DFT results

When Y4MnIn in F-43m is calculated with DFT (PBE), the formation energy from the elements is -0.15 eV atom⁻¹.

We ran DFT (PBEsol) on Cd3TeS2 in Cmc2_1 (+3.6% [100] uniaxial strain) and found that its average volume per atom is 27.8 Å³ per atom.

When NiAs-type RhTe is calculated with DFT (PBE), the mean density of states in a window of roughly ±0.2 eV centred on EF is 0.611 states/eV per atom.

We ran DFT (PBEsol) on Ti3Al in P6_3/mmc (remark: without LO-TO splitting) and found that its highest optical phonon frequency at Γ is 320 cm-1.